Crystal  Symmetry  Case  Functional  Remark  N↑ − N↓ in the atom's Voronoi cell [electrons]
ZrSiO4  I41/amd, no. 141  pair made of a substitutional nitrogen impurity at the oxygen site and an oxygen vacancy defect (NO–VO), charge 0, spin 1/2, about Cs symmetry, nucleus: Si with 2 O at 1.63 Å and 1 N at 1.64 Å, with the most spin  r2SCAN on HSE06 geometries  this charge is never the stable one  0.446